Formula & System & Method & Shortest nonbonded distance from adsorbate Zn to surface F [Å] \\
\hline
ZnEt2 adsorbed on β-Si3N4(0001) with 6.0 F and 6.0 NH per nm² & associative (non-dissociative) adsorption at 0.67 nm⁻² & r2SCAN+rVV10 & 2.85 \\